Simulation summary

When M-fergusonite dysprosium orthotantalate is calculated with r2SCAN (on a learned potential's structures, which DFT didn't relax again where its forces were small, with any size correction from that potential's own relaxations), the interstitial H migration barrier along the lowest-energy path is 0.42 eV.
When La3ErO6 [R-3] is calculated with r2SCAN (on a learned potential's structures, which DFT didn't relax again where its forces were small, with any size correction from that potential's own relaxations), the interstitial H migration barrier along the lowest-energy path is 0.77 eV.
We ran r2SCAN+rVV10 (on a learned potential's structures, which DFT didn't relax again where its forces were small, with any size correction from that potential's own relaxations) on V₇Te₁₀ [C2/m, monoclinic] (ion: H, by: interstitial, directions: 1) and found that its interstitial H migration barrier along the lowest-energy path is 0.02 eV.
We ran r2SCAN (on a learned potential's structures, which DFT didn't relax again where its forces were small, with any size correction from that potential's own relaxations) on lanthanum orthoarsenate [I4₁/a, tetragonal] (ion: H, by: interstitial, directions: 1) and found that its interstitial H migration barrier along the lowest-energy path is 0.29 eV.